Computed values

Within DFT-HSE06, CdMg₂Zn₂O₅ (C2) (remark: doubtful: it includes the strain energy of another functional's geometry) is found to have an excess enthalpy over a mechanical mixture of I4̄ CdZn₄O₅ and I4̄ CdMg₄O₅ of -5.866 meV per atom.